First-principles data

Rb2NpI4Cl2 (C2/m); r2SCAN+rVV10 shifted to the HSE06 gap; refractive index at long wavelengths: 1.94; electronic permittivity: 3.78; refractive index at 589 nm: 2.05; birefringence at long wavelengths: 0.128; birefringence at 589 nm: 0.194; onset of direct absorption at 1 per μm: 2.53 eV